Computed values

r2SCAN+U run on tetragonal F10 Mn1 Sr4 (I4/m) finished: elastic constant (C11) = 134 GPa, elastic constant (C12) = 55.6 GPa, elastic constant (C13) = 51.3 GPa, elastic constant (C33) = 141 GPa, elastic constant (C44) = 19.2 GPa, elastic constant (C66) = 31.9 GPa